First-principles data

crystal	space group	case	functional	remark	substitutional energy [eV]
YMnCo4	F-43m	Cd substituting for Mn, 1 in 4	HSE06	-	-0.40
alpha-B	R$\bar{3}$m, rhombohedral	substitutional chromium (Cr$_{\mathrm{B}}$) (7-fold site), site fraction 1/48	PBEsol	-	1.94
hexagonal Nb$_{2}$CN	P$\bar{6}$m2, hexagonal	arsenic replacing nitrogen (As$_{\mathrm{N}}$) (site 2 of 2), site fraction 1/12	r2SCAN	-	4.38
rhombohedral Hf$_{3}$Zr$_{4}$TaN$_{8}$	R$\bar{3}$m, rhombohedral	titanium replacing zirconium (Ti$_{\mathrm{Zr}}$) (site 1 of 2), site fraction 1/8	HSE06	-	0.47
monoclinic LiTl$_{2}$SbCl$_{6}$	C2/m, monoclinic	titanium replacing antimony (Ti$_{\mathrm{Sb}}$), site fraction 1/4	MACE-MPA-0 (machine-learned potential)	-	-3.09
In4GaAl3P8	Cm	Tl substituting for Al (site 2 of 2), 1 in 6	SevenNet-l3i5 (machine-learned potential)	-	1.74
In3Se4	R-3m	Na substituting for In (6-fold site), 1 in 12	MS0	doubtful: it includes the strain energy of another functional's geometry	-1.49
tetragonal ScVAu$_{4}$	P4/mmm, tetragonal	silver replacing gold (Ag$_{\mathrm{Au}}$) (next to 5 Au, 4 Sc and 1 V), site fraction 1/16	HSE06	doubtful: the cells may be in different spin or electronic states, so their differences needn't come from the stated change	0.79